Computed values

## NiRh2Zn in I-4m2
r2SCAN results
resistivity times mean free path along worst axis: 18.5 ×10⁻¹⁶ Ω m²

## Y20Si12C in P2/m
r2SCAN results
resistivity times mean free path along worst axis: 77.4 ×10⁻¹⁶ Ω m²

## V3Co2Pt3 in Pmmm
r2SCAN results
resistivity times mean free path along worst axis: 16.1 ×10⁻¹⁶ Ω m²

## Ca2Pt2ZnAl in Ibam
r2SCAN results
resistivity times mean free path along worst axis: 50.6 ×10⁻¹⁶ Ω m²

## Sc2Ir2Zn in C2/c
r2SCAN results
resistivity times mean free path along worst axis: 36.2 ×10⁻¹⁶ Ω m²

## hexagonal perovskite BaVS3
r2SCAN results
resistivity times mean free path along worst axis: 135 ×10⁻¹⁶ Ω m²
spin polarisation of current: 95 %

## Ca8PdPt5 in I-4
r2SCAN results
resistivity times mean free path along worst axis: 29.4 ×10⁻¹⁶ Ω m²

## NbWIr2 in P4/mmm
r2SCAN results
resistivity times mean free path along worst axis: 7.60 ×10⁻¹⁶ Ω m²

## Pd12GeBi3 in P4/mmm
r2SCAN results
resistivity times mean free path along worst axis: 20.0 ×10⁻¹⁶ Ω m²

## MgTaN2 in I4_1/amd
r2SCAN results
resistivity times mean free path along worst axis: 41.9 ×10⁻¹⁶ Ω m²

## Ba8IrIn2 in C2/m
r2SCAN results
resistivity times mean free path along worst axis: 93.3 ×10⁻¹⁶ Ω m²
spin polarisation of current: 21 %

## MgPt2 in Pnma
r2SCAN results
resistivity times mean free path along worst axis: 21.4 ×10⁻¹⁶ Ω m²

## Sc2Ni5AlB2 in P4/mbm
r2SCAN results
resistivity times mean free path along worst axis: 14.0 ×10⁻¹⁶ Ω m²

## MgTi5 in Cm
r2SCAN results
resistivity times mean free path along worst axis: 71.4 ×10⁻¹⁶ Ω m²

## MgCo6Ga5 in Immm
r2SCAN results
resistivity times mean free path along worst axis: 21.8 ×10⁻¹⁶ Ω m²

## Y8CP3Se3 in R-3m
r2SCAN results
resistivity times mean free path along worst axis: 40.1 ×10⁻¹⁶ Ω m²

## Pa3Ru2RhGa3 in P-62m
r2SCAN results
resistivity times mean free path along worst axis: 32.6 ×10⁻¹⁶ Ω m²

## CoPd2Ag in P4/mmm
r2SCAN results
resistivity times mean free path along worst axis: 22.0 ×10⁻¹⁶ Ω m²

## ScTe2 in Immm
r²SCAN+rVV10 results
resistivity times mean free path along worst axis: 221 ×10⁻¹⁶ Ω m²

## Ti5Ta2FeCo2 in P4/mbm
r2SCAN results
resistivity times mean free path along worst axis: 28.5 ×10⁻¹⁶ Ω m²
spin polarisation of current: -10 %

## Rh3SbTe in Pmc2_1
r2SCAN results
resistivity times mean free path along worst axis: 44.1 ×10⁻¹⁶ Ω m²

## La3SbN in P6_3/mmc
r²SCAN+rVV10 results
resistivity times mean free path along worst axis: 25.8 ×10⁻¹⁶ Ω m²
spin polarisation of current: -7 %

## Sc3RuIn in Fmmm
r2SCAN results
resistivity times mean free path along worst axis: 28.8 ×10⁻¹⁶ Ω m²

## BaPd3Bi2 in C2/m
r2SCAN results
resistivity times mean free path along worst axis: 44.6 ×10⁻¹⁶ Ω m²

## RhIr3Al4 in I4/mmm
r2SCAN results
resistivity times mean free path along worst axis: 26.6 ×10⁻¹⁶ Ω m²

## La2RhCuAs2O2 in P-4m2
r2SCAN results
resistivity times mean free path along worst axis: 535 ×10⁻¹⁶ Ω m²

## ZrCuAuAl in P6_3mc
r2SCAN results
resistivity times mean free path along worst axis: 19.4 ×10⁻¹⁶ Ω m²

## Pd3PtSi4 in Pm
r2SCAN results
resistivity times mean free path along worst axis: 18.5 ×10⁻¹⁶ Ω m²

## LaPt6B2 in P6/mmm
r2SCAN results
resistivity times mean free path along worst axis: 16.0 ×10⁻¹⁶ Ω m²

## Y3Cu4Zn4 in Immm
r2SCAN results
resistivity times mean free path along worst axis: 17.0 ×10⁻¹⁶ Ω m²

## ordered TiTa2.5Nb0.5 in I4/mmm
r2SCAN results
resistivity times mean free path along worst axis: 6.38 ×10⁻¹⁶ Ω m²

## NbIr3 in P63/mmc
r2SCAN results
resistivity times mean free path along worst axis: 14.8 ×10⁻¹⁶ Ω m²